Simulation summary

Task: estimate the r²SCAN with spin–orbit coupling result for hole carriers in SrSnS2 (space group Cm, no. 8) (remark: The undoped crystal's own electrons and holes change the coefficient by 10 μV/K or more up to 10¹⁸ per cm³ at 900 K, and the second set's often at heavier doping and lower temperature too. Those values hang on the gap, and on giving electrons and holes the same relaxation time. r2SCAN usually makes a gap too narrow. HSE06 gives these bands a gap of 0.82 eV).
Answer: Seebeck coefficient S at room temperature and doping concentration 1e+18 cm⁻³ 356 uV/K, Seebeck coefficient S at room temperature and doping concentration 1e+19 cm⁻³ 165 uV/K and Seebeck coefficient S at room temperature and doping concentration 1e+20 cm⁻³ 53 uV/K

Q: What does r²SCAN with spin–orbit coupling give for hole carriers in Zr2TiPd4Sb4 (space group I-42m, no. 121) (remark: The undoped crystal's own electrons and holes change the coefficient by 10 μV/K or more up to 10¹⁸ per cm³ at 600 K and up to 10¹⁹ at 900 K, and the second set's often at heavier doping and lower temperature too. Those values hang on the gap, and on giving electrons and holes the same relaxation time. HSE06 gives these bands a gap of 0.79 eV)?
A: The Seebeck coefficient S at room temperature and doping concentration 1e+18 cm⁻³ is 539 uV/K, the Seebeck coefficient S at room temperature and doping concentration 1e+19 cm⁻³ is 341 uV/K, the Seebeck coefficient S at room temperature and doping concentration 1e+20 cm⁻³ is 149 uV/K and the Seebeck coefficient S at room temperature and doping concentration 1e+21 cm⁻³ is 59 uV/K.

Task: estimate the HSE06 with spin–orbit coupling result for CB electrons in Bi2OF4 (space group C2/c, no. 15).
Answer: Seebeck coefficient S at room temperature and doping concentration 1e+18 cm⁻³ -616 uV/K, Seebeck coefficient S at room temperature and doping concentration 1e+19 cm⁻³ -418 uV/K, Seebeck coefficient S at room temperature and doping concentration 1e+20 cm⁻³ -228 uV/K and Seebeck coefficient S at room temperature and doping concentration 1e+21 cm⁻³ -69 uV/K

Task: estimate the HSE06 with spin–orbit coupling result for CB electrons in barium trisulfide (BaS3) (space group P-421m, no. 113).
Answer: Seebeck coefficient S at room temperature and doping concentration 1e+18 cm⁻³ -503 uV/K, Seebeck coefficient S at room temperature and doping concentration 1e+19 cm⁻³ -306 uV/K, Seebeck coefficient S at room temperature and doping concentration 1e+20 cm⁻³ -127 uV/K and Seebeck coefficient S at room temperature and doping concentration 1e+21 cm⁻³ -43 uV/K

Task: estimate the r²SCAN with spin–orbit coupling result for CB electrons in Cu2MgGeSe4 (space group I-42m, no. 121) (remark: The undoped crystal's own electrons and holes change the coefficient by 10 μV/K or more up to 10¹⁸ per cm³ at 600 K and up to 10¹⁹ at 900 K, and the second set's often at heavier doping and lower temperature too. Those values hang on the gap, and on giving electrons and holes the same relaxation time. r2SCAN usually makes a gap too narrow. HSE06 gives these bands a gap of 1.15 eV).
Answer: Seebeck coefficient S at room temperature and doping concentration 1e+18 cm⁻³ -211 uV/K, Seebeck coefficient S at room temperature and doping concentration 1e+19 cm⁻³ -76 uV/K and Seebeck coefficient S at room temperature and doping concentration 1e+20 cm⁻³ -58 uV/K

Task: estimate the r²SCAN with spin–orbit coupling result for hole carriers in SrCl2·2H2O (space group C2/c, no. 15).
Answer: Seebeck coefficient S at room temperature and doping concentration 1e+18 cm⁻³ 648 uV/K, Seebeck coefficient S at room temperature and doping concentration 1e+19 cm⁻³ 450 uV/K, Seebeck coefficient S at room temperature and doping concentration 1e+20 cm⁻³ 258 uV/K and Seebeck coefficient S at room temperature and doping concentration 1e+21 cm⁻³ 98 uV/K

Q: What does HSE06 with spin–orbit coupling give for electrons in alpha-HgI2 (space group P42/nmc)?
A: The Seebeck coefficient S at room temperature and doping concentration 1e+18 cm⁻³ is -298 uV/K, the Seebeck coefficient S at room temperature and doping concentration 1e+19 cm⁻³ is -125 uV/K and the Seebeck coefficient S at room temperature and doping concentration 1e+20 cm⁻³ is -34 uV/K.

Q: What does r²SCAN with spin–orbit coupling give for electrons in Ba3Sc2O5Se (space group P4/mmm)?
A: The Seebeck coefficient S at room temperature and doping concentration 1e+18 cm⁻³ is -439 uV/K, the Seebeck coefficient S at room temperature and doping concentration 1e+19 cm⁻³ is -246 uV/K, the Seebeck coefficient S at room temperature and doping concentration 1e+20 cm⁻³ is -95 uV/K and the Seebeck coefficient S at room temperature and doping concentration 1e+21 cm⁻³ is -28 uV/K.